DFT results

* La6As2SbBi3 in C2/m, monoclinic: r²SCAN lattice parameter a 20.00 Å, b-axis lattice constant 4.577 Å, unit-cell parameter c 9.196 Å, theoretical density 7.027 g/cm3, mean nearest-neighbour (NN) spacing 3.182 Å, conventional unit cell angle β 103.5 deg
* SnSc4GeSe2 in P2/m, monoclinic: GGA-PBEsol DOS within ~0.2 eV of EF 0.317 states/eV per atom
* InTe2 in P63/mmc, hexagonal: rVV10 DOS within ~0.2 eV of EF 0.671 states/eV per atom, E − E(Cmcm) 135.2 meV per atom
* Pt3NbS3Se5 in P3m1, trigonal, uniaxial strain ε = +0.75% along [0001]: HSE06+D3(BJ) theoretical energy gap 0.0 eV
* Al2Cu2SeTe3 in C2, monoclinic: HSE theoretical energy gap 2.0 eV
* C17H10FN3O2 in P-1, triclinic, P = 4.5 GPa: r²SCAN+D3(BJ) (remark: doubtful: the cell isn't fully relaxed; without LO-TO splitting) highest optical phonon frequency at Γ 3308 1/cm
* CaAs4 in P21/c: HSE V/N 27 Å^3/atom
* Mn2LuB6 in Immm, orthorhombic: LAK DOS within ~0.2 eV of EF 0.288 states/eV per atom, spin polarization near EF -16.72 %, largest local magnetic moment (spin contribution) 2.125 Bohr magnetons